Within r2SCAN+U, TiLaSbO$_{6}$ (#182) is found to have a bulk modulus B of 146 GPa. Within r2SCAN, NaC$_{6}$ (sodium carbide) (#160) is found to have a bulk modulus B of 117 GPa. Within linear response in r2SCAN, Y$_{2}$Tc$_{3}$Si (yttrium technetium silicide) (#194) (spin-orbit: if heavy) is found to have a dimensionless e-ph coupling constant of 0.51. Within r2SCAN+rVV10, CaSn$_{4}$Te$_{5}$ (calcium tin telluride) (#139) is found to have a maximum directional lattice thermal conductivity at 300 K from the Boltzmann transport equation with r2SCAN of 1.84 W/m-K. B$_{6}$C (#63) was studied in r2SCAN, where its density ρ equals 2.36 g/cc, its energy relative to competing phases equals 51 meV/atom, its cohesive energy per atom equals 6.44 eV/atom and its Fermi-level density of states equals 0.03 per eV per atom. RuScNOF$_{6}$ (#8) was studied in optB86b-vdW, where its net magnetic moment μ equals 0.00 μB/atom. the Zn$_{4}$B$_{6}$O$_{13}$ (110) surface (#217) was studied in r2SCAN (remark: may be polar), where its surface formation energy equals 1.65 J m-2. Within anisotropic Eliashberg theory in PBEsol, BaPb (Cmcm) is found to have a superconducting transition temperature from anisotropic Eliashberg theory of 0.0 K. Within revTPSS, Sc$_{2}$NiRu intermetallic (#225) is found to have a net magnetic moment μ of 0.00 μB/atom. Within HSE06, BaRb$_{5}$CsSi$_{8}$O$_{20}$ (#7) is found to have a calculated minimum direct band gap of 5.99 eV and a calculated fundamental gap including spin–orbit effects of 5.96 eV. orthorhombic NiGe was studied in phonons alone in r2SCAN, at 300 K, where its r2SCAN electron mean free path at 300 K, including any spin-orbit correction equals 12.9 nm and its resistivity due to phonon scattering at 300 K, calculated with the r2SCAN functional and any correction for spin-orbit interaction equals 10.98 micro-ohm cm. Within PBEsol, the In$_{2}$Ni$_{3}$Se$_{2}$ shandite (0001) surface (no spin) is found to have a work function Φ of 4.56 eV.